formula & space group & case & functional & C adsorption energy from a machine-learned potential (geometry optimized with that potential, not DFT) [eV] & ML-potential ΔE$_{ads}$(CH$_3$) on the ML-relaxed, not DFT-relaxed, structure [eV] & MLIP adsorption energy of C relative to that of CH$_3$ (MLIP-relaxed structure, no DFT relaxation) [eV] \\
\hline
tetragonal nickel thallium phosphide Ni$_2$TlP$_2$(001) slab & I4/mmm & - & learned potential, on a structure that it relaxed and DFT didn't & 3.32 & 1.09 & 2.23 \\
CoP & Pnma & (101) surface & learned potential, on a structure that it relaxed and DFT didn't & 2.68 & 0.32 & 2.36 \\